Simulation summary

## gaseous Mo(OSi(CH3)(OSiH3)2)(OH)Cl4
ωB97X-D3(BJ) results
dipole moment: 1.34 D

## gaseous Ta((CH3)3CNH)I4
ωB97X-D3(BJ) results
dipole moment: 4.58 D

## gaseous SbH2(OSiMe3), name: dihydrido(trimethylsiloxo)antimony
ωB97M-V without VV10//ωB97X-D3(BJ) results
dipole moment: 0.92 D

## gaseous MoO(acac)2(OH)2, acac: acetylacetonate
ωB97X-D3(BJ) results
dipole moment: 6.46 D

## gaseous GaH2(C2H5)
ωB97X-D3(BJ) results
dipole moment: 0.78 D

## gaseous TaH2Cl3
ωB97X-D3(BJ) results
dipole moment: 0.38 D

## gaseous IrO(hfac)(CO), hfac: hexafluoroacetylacetonate
ωB97X-D3(BJ) results
dipole moment: 1.92 D

## gaseous Fe(CO)4(NMe3), name: tetracarbonyl(trimethylamine)iron
ωB97M-V without VV10//ωB97X-D3(BJ) results
dipole moment: 4.81 D

## gaseous IrCp(NCMe), name: (acetonitrile)(cyclopentadienyl)iridium
ωB97M-V without VV10//ωB97X-D3(BJ) results
dipole moment: 2.78 D

## gaseous Mo(N(CH3)2)3(CH3)
ωB97X-D3(BJ) results
remark: a ground state's spin is unsure
dipole moment: 1.34 D

## gaseous SiH2(N(CH3)2)(NHN(CH3)2)
ωB97X-D3(BJ) results
dipole moment: 2.01 D

## gaseous BCl2NHC(CH3)3
ωB97X-D3(BJ) results
dipole moment: 3.35 D

## gaseous Ni(CH3N(CH3)NH)(tmeda)Cl, tmeda: tetramethylethylenediamine
ωB97X-D3(BJ) results
remark: a ground state's spin is unsure
dipole moment: 6.57 D

## gaseous SbCl3(NHMe2), name: trichloro(dimethylamine)antimony
ωB97M-V without VV10//ωB97X-D3(BJ) results
dipole moment: 6.58 D

## gaseous Ni(Me-amd)2, Me-amd: N,N'-dimethylacetamidinate
ωB97X-D3(BJ) results
dipole moment: 0.03 D

## gaseous RuO(OH)3F
ωB97X-D3(BJ) results
dipole moment: 2.19 D